## amorphous Si2N2O with 1.7 × 10¹⁴ NH2/cm², 3.4 × 10¹⁴ OH/cm² and 3.4 × 10¹⁴ NH/cm², etch step (*NH)(*O)SiF2 + HF(g) + HF(g) → (*NH)SiF3 + *OH + HF(g) (HF breaking the Si-O back bond, with a second HF as the proton's relay; once the site has reacted with 1 HF), at the Si coordinated before reaction to two F (1.58, 1.60 Å), one O (1.62 Å) and one N (1.68 Å), the 1.62 Å bond breaking, 1.18 nm² cell
r2SCAN+rVV10 results
remark: this method missed its lab check on barriers; a higher saddle may lie on the way; its edge-sharing tetrahedra may be unusually reactive; one patch of a glass that a learned potential made; one site of one small amorphous model; the saddle covers only a later part of the step; the saddle covers only part of the step; the surface is metastable, as it has a lower form
reverse barrier (from the adsorbed products): 1.35 eV

## anatase TiO2 co-doped with 1 In substituting for Ti and 1 interstitial H per 16 formula units, minimum-energy configuration among those sampled, fully optimized, Pm symmetry, axes as in undistorted anatase, ordered a ≤ b
PBEsol on r2SCAN+rVV10 geometries results
remark: not checked against measurements
mean Born effective charge of O along a: -3.19 e
mean Born effective charge of O along b: -3.03 e
mean Born effective charge of O along c: -2.76 e
mean Born effective charge of H along a: 0.61 e
mean Born effective charge of H along b: 0.59 e
mean Born effective charge of H along c: 0.40 e

## (100) germanium substrate, originally bare with buckled dimers in a p(2×2) pattern, that has taken up 0.8 × 10¹⁴ HCl/cm², recoil ejection of GeCl from the surface, GeCl recoiling as a unit along the outward normal, bound to the surface by 3 Ge–Ge bonds, its Ge initially 2.04 Å below the uppermost atom, 1.28 nm² supercell at 0 K
r2SCAN meta-GGA results
remark: Bader's method divides the host's own bonds unreliably
Bader charge of the kicked Ge (before the kick): 0.45 e
mean Bader charge of the Ge bonded to it (before the kick): 0.05 e

## reaction CH3CH(CH3)OH* → CH3CH(CH3)O* + H* on Ru(0001) precovered with 1.3 COD per nm², 1.59 nm² cell, cod: 1,5-cyclooctadiene
rev-vdW-DF2 results
remark: this method missed its lab check on clean surfaces' barriers
activation barrier from the adsorbed reactant: 0.54 eV

## bare (0001) surface of hexagonal La2O3, reaction La(tfac)3* + 3 H* (on O) → La vacancy holding 3 H + La(tfac)3(g) (tfac = trifluoroacetylacetonate) at a top La atom (originally bonded to 6 O), 1.20 nm² slab cell
rev-vdW-DF2//r2SCAN+rVV10 results
remark: not checked against measurements; crowded by its periodic images
desorption energy of the etch product: 3.72 eV

## reaction of the F⁻ anion with Ge(SiH3)3–OH (model compound for SiGe) that cleaves the Ge–O linkage in water, with 3 extra explicit water molecules and 1 M etchant, via an associative route
ωB97M-V/SMD//B3LYP-D4 results
remark: this method missed its lab check; the change with temperature is unreliable; rough, as its top isn't a saddle
Gibbs energy barrier at 80 °C (largest rise from the reactants or any minimum reached first): 91.2 kJ/mol
log10 of the Eyring rate per bond in s⁻¹ (80 °C, 1 mol/L of etchant): -0.6

## stibnite (diantimony trisulfide), Cr_{Sb}, substitutional on Wyckoff letter c (multiplicity 4), sulfur coordination number 5, mean neighbour distance 2.70 Å
DD-RSH-CAM results
distance from the Cr atom to its nearest neighbour, S (charge 0): 2.29 Å
displacement of the Cr atom from the lattice site (charge 0): 0.39 Å
distance from the Cr atom to its nearest neighbour, S (charge -1): 2.53 Å
displacement of the Cr atom from the lattice site (charge -1): 0.26 Å
distance from the Cr atom to its nearest neighbour, S (charge -2): 2.37 Å
displacement of the Cr atom from the lattice site (charge -2): 0.35 Å

## reaction Al(C2H5)2Br* → Al(C2H5)2* + Br* on Al-terminated D023-ZrAl3(110)
harmonic transition-state theory on r2SCAN+rVV10//rev-vdW-DF2 results
remark: the same calculation in rev-vdW-DF2 missed its lab check on barriers; a reactant or product has no intact minimum
log10 of the forward rate constant in s⁻¹ (200 °C): 11.7
log10 of the forward rate constant in s⁻¹ (300 °C): 11.8
log10 of the forward rate constant in s⁻¹ (400 °C): 11.8
log10 of the reaction probability per collision from the gas (300 °C): 0.0

## amorphous In2O3, O atom (bonded to 4 In; 3.45 Å from the defect) at interstitial H (charge -1; as a hydroxyl; nearest metals In at 2.6 Å, In at 2.7 Å, In at 2.7 Å, In at 2.7 Å and In at 2.9 Å)
r2SCAN meta-GGA results
remark: such values missed their lab check; a learned potential made the glass; it may ionize in a larger cell; metals trap two of the electrons, and in HSE06 such forms are almost never as stable as charge +1
quadrupole coupling C_Q of ¹⁷O: -1.09 MHz
field-gradient asymmetry η: 0.36

## pyridine adsorbed on α-cristobalite SiO2(101) with 4.9 OCH3 per nm², coverage 0.61 per nm², intact
RPBE-D3//r2SCAN+rVV10 results
remark: not checked against measurements; distant slab atoms move, so it may depend on the cell's size
adsorption energy (negative if bound): -0.44 eV

## tetragonal tungsten silicide (WSi2) in No. 139, freestanding 1.14-nm-thick (110)-oriented thin film, 5 layers of atoms, upper face decorated with ordered hydrogen adatoms (5.6 nm⁻²), J ∥ [1-10], T = 300 K
PBEsol + non-self-consistent spin-orbit coupling on rescaled r2SCAN geometries results
remark: not checked against measurements
ballistic conductance per width (Fermi level shifted by -0.2 eV): 7.29 G₀/nm
ballistic conductance per width (Fermi level shifted by -0.1 eV): 6.50 G₀/nm
ballistic conductance per width (Fermi level shifted by +0.1 eV): 6.35 G₀/nm
ballistic conductance per width (Fermi level shifted by +0.2 eV): 6.01 G₀/nm

## clean TiN(100), Si atom (bonded to 3 H and N, and to N of the surface) of intact adsorbed SiH3(NMe2), 0.86 nm⁻² coverage
RPBE ΔSCF on r2SCAN+rVV10 geometries results
remark: its lab check passed, but had no case like this
core-level Si 2p3/2 binding energy (from the Fermi level, calibrated to one measured line): 101.56 eV

## rhombohedral InGaZnO4 (R3m) with P substituting for 11.1% of the Zn (1.4×10²¹ dopants per cm³), Ga and Zn ordered into separate layers, periodic C1h impurity centers in the neutral charge state, lattice vectors from r2SCAN before doping, SOC off
r2SCAN meta-GGA results
remark: not checked against measurements; the host is distorted throughout the cell; another form is close in energy, and other methods may prefer it; the valence band edge is ill-defined
computed mean energy of the second-lowest impurity band in the gap (above the valence band edge): 1.26 eV
computed bottom of the second-lowest impurity band in the gap (above the valence band edge): 0.97 eV
computed top of the second-lowest impurity band in the gap (above the valence band edge): 1.32 eV
filling of the second-lowest impurity band in the gap: 100 %
share on P of the second-lowest impurity band in the gap: 30 %
share on P's neighbors of the second-lowest impurity band in the gap: 48 %

## entrance-channel complex for gas-phase formation of Ta(GeH2Cl)(CH3)3Cl from Ta(CH3)3Cl2 and GeH2 by insertion, singlet state
ωB97X-D3(BJ) results
Ta-Cl distance (bond that the reaction breaks): 2.32 Å
Ta-Cl Mayer bond order (bond that the reaction breaks): 1.14
Ta-Ge distance (bond that the reaction forms): 2.76 Å
Ta-Ge Mayer bond order (bond that the reaction forms): 0.54
Ge-Cl distance (bond that the reaction forms): 3.94 Å
Ge-Cl Mayer bond order (bond that the reaction forms): 0.00

## clean Ir(111), C atom (in C7H9; bonded to H and 2 C, and to Ir of the surface; C-C 1.44 to 1.48 Å, C-surface Ir 2.19 Å; one of 3 alike) of the adsorbed product of the step Ru(EtCp)2 → Ru(EtCp)* + EtCp*, 0.98 nm⁻² coverage
r2SCAN+rVV10 results
remark: the product may have lower forms
bond length C-H: 1.08 Å
height above the adsorbate-free surface's top heavy atom: 2.2 Å

## baddeleyite-type hafnium(IV) oxide, W_{i}, spin state with total moment 0 μB for defect charge +6 and 1 μB for defect charge +5
HISS results
remark: an unsure charge correction; this method missed its lab check
transition level above valence band (+6/+5): 1.28 eV
transition level below conduction band (+6/+5): 5.30 eV

## polar o-HfO2 co-doped on the cation sublattice with Si (3.12%) and Ce (3.12%), mechanically free, single SQS configuration Hf30SiCeO64, uniform polarization flip, spacer layers turn polar and polar layers turn into spacers
HSE06 on r2SCAN+rVV10 geometries results
remark: another path to the same state is lower
computed band gap (at the transition state): 4.30 eV

## PtAl2 in Fm-3m, Au on Pt's site, rich limits set by the pure elements or spontaneous vacancies, ignoring other compounds
PBEsol on r2SCAN geometries results
remark: not checked against measurements
solution energy (Pt-rich, Au from bulk Au): 1.17 eV
solution energy (Al-rich, Au from bulk Au): -1.43 eV

## fcc gold, Au-vacancy-assisted migration of Au-site Nb, path: the lowest for long-range travel
r2SCAN meta-GGA results
remark: the same calculation in PBEsol missed its lab check
lowest principal value of the saddle's elastic dipole less the ground state's orientation average (positive if it expands the crystal): 1.0 eV
middle principal value of the saddle's elastic dipole less the ground state's orientation average (positive if it expands the crystal): 1.6 eV
highest principal value of the saddle's elastic dipole less the ground state's orientation average (positive if it expands the crystal): 8.0 eV

## MoOI3(ads) → MoOI2(ads) + I(ads) on tetragonal MoSi2(110) (Mo/Si termination)
rev-vdW-DF2 results
remark: this method missed its lab check
activation barrier from the adsorbed reactant: 0.31 eV

## O vacancy with 2 N in place of 2 O beside it near the interface of Al2O3 on GaN(0001), 0.8 Å from the Ga-face GaN (0001) interface (interface 1) into the amorphous Al2O3
HSE06 hybrid DFT results
remark: one site in one model; its depth differs with its charge
net spin moment (charge state -2): 0.00 μB

## tetragonal (P42/nmc) Hf0.75Zr0.25O2 with Y on 12.5% of the cation sites and compensating vacancies on 3.12% of the O sites, stress-free, one quasi-random Hf21Zr7Y4O62 cell
r2SCAN+rVV10 results
remark: not checked against measurements
mean optical permittivity: 4.73

## the reaction BH2OC(CH3)(CHC(CH3)(O))* → BHOC(CH3)(CHC(CH3)(O))* + H* on Mo(111)
rev-vdW-DF2 results
remark: this method missed its lab check; a lower, chelated state may have been missed
activation barrier from the adsorbed reactant: 0.03 eV

## low-density amorphous InGaZnO4 (5.24 g/cm³), In atom (neighbours O at 2.09, 2.14, 2.15, 2.19, 2.25 and 2.36 Å; nearest metal Ga at 2.97 Å; 5.24 Å from the defect) at an O vacancy holding one H (charge 0; as H on metal; the missing O was bonded to 1 In and 2 Zn; nearest metals Zn at 1.6 Å, Zn at 2.0 Å, In at 2.1 Å, Zn at 3.8 Å and In at 4.0 Å)
LAK on r2SCAN geometries results
remark: a learned potential made the glass; it may ionize in a larger cell; this form is never the stable one in HSE06
net s spin on the atom (in its PAW sphere): 0.008 electrons
net p spin on the atom (in its PAW sphere): 0.003 electrons
net d spin on the atom (in its PAW sphere): 0.001 electrons

## cubic platinum (Pt) in No. 225, S_{i}, in equilibrium with H2S and H2 at 1 bar each, compound phases excluded
PBEsol on rescaled r2SCAN geometries results
remark: not checked against measurements; run without spin, though r2SCAN would give the crystal moments; the small cell strains the interstitial, raising its energy
log10 of the solubility in S atoms per host atom (100 °C): -41.7
log10 of the solubility in S atoms per host atom (400 °C): -24.3
log10 of the solubility in S atoms per host atom (800 °C): -16.1

## zinc-blende carborundum, Li_{C}, net charge +3, off-centre Li in the optimised geometry, akin to an interstitial with an adjacent vacancy
r2SCAN + T-matrix results
remark: not checked against measurements; the defect's scattering is probably a little low; a charged defect's resonance can depend on the cell's size
lowest resonant phonon-scattering frequency (sharp or broad, from the scattering phase shifts): 5.8 THz

## wurtzite ZnO co-doped with Li (8.33% of cation sites) and Sc (8.33% of cation sites), σ = 0, Zn40Li4Sc4O48 SQS (one configuration), lowest path found for P reversal of 48 f.u., no constraint on the path
HSE06 on r2SCAN+rVV10 geometries results
computed band gap (at the transition state): 2.73 eV

## interstitial O near the a-SiO2/a-InGaZnO4 interface, within amorphous InGaZnO4, 3.7 Å off interface 1, attached to 1 O in charge state q = +2, to 2 Ga and 1 In in charge state q = -2
HISS results
remark: one site in one model; includes a wider rearrangement of the stack; the defect moves or rebonds away from this site; its depth differs with its charge; the same calculation in HSE06 missed its lab check
effective correlation energy U (charge 0): 1.27 eV

## freestanding (011)-oriented Hf0.5Zr0.5O2 thin film 8 cation layers thick, cut from the ferroelectric orthorhombic Pca2_1 phase, polarization along c, alternating Hf and Zr planes, 2 O per 37 Å² cell on each surface replaced by 2 F each
r2SCAN+rVV10 results
remark: not checked against measurements; the bare film is only metastable
change in ionisation energy from the bare film (from the bulk band edge, mean of both faces): 3.39 eV

## amorphous oxide of In and Ga in the atomic ratio 1:5, O atom (of a hydroxyl; neighbours Ga at 1.88 Å (which has 5 O), Ga at 1.88 Å (4 O); H at 0.971 Å; 0.97 Å from the defect) at interstitial H (charge +1; as a hydroxyl; nearest metals Ga at 2.4 Å, Ga at 2.5 Å, Ga at 2.7 Å, Ga at 2.7 Å and In at 3.5 Å), broadening of 1 eV, energy axis shifted so the ZnO peak matches experiment
LAK with a full core hole on r2SCAN geometries results
remark: not checked against measurements; a learned potential made the glass; includes a lasting rearrangement of the glass
peak cross-section of the O K-edge absorption (the only peak): 1.62 Mb

## cubic nickel monoaluminide (NiAl) in No. 221, Nb_{Ni}
PBEsol on r2SCAN geometries results
remark: not checked against measurements
solution energy (against bulk Nb and bulk Ni): 2.66 eV

## homogeneous gas-phase protolytic reaction between Ga(C2H5)(CH3O)2 and CH3OH producing Ga(CH3O)3 and C2H6
PBE0-D3(BJ)//ωB97X-D3(BJ) results
reaction enthalpy at 298 K: -51.6 kJ/mol